compound  system  method  remark  built-in bias V_bi (TE minus BE electron barrier, D = 0) [V]
a shorted capacitor of tetragonal (P4mm) BaTiO3 (001) between Ir-ended IrAl(001) electrodes  16 cation planes thick, ending in TiO2 below and BaO above, CsCl-type IrAl strained to fit the film, abrupt single-domain model  TASK on r2SCAN+rVV10 geometries  not checked against measurements; the electrode is strained by up to 6.2%; carriers spilled into the film in r2SCAN+rVV10, so barriers and fields reflect a pinned band edge, not the interface; such voltages were far off in lab checks, mostly with the wrong sign  0.11